DFT results

Na6SbBi in P-6m2, hexagonal, +2% uniaxial strain along [0001] / DFT-PBEsol / V/N 30.1 Å^3/atom
InGaP2 in Pmn21 / DFT-r2SCAN / calculated Eg (direct) 1.387 eV; vs experimental value: Ga0.5In0.5P (alloy, F-43m): band gap 1.9 eV (298 K, direct, disordered, lattice-matched to GaAs, spectroscopic ellipsometry)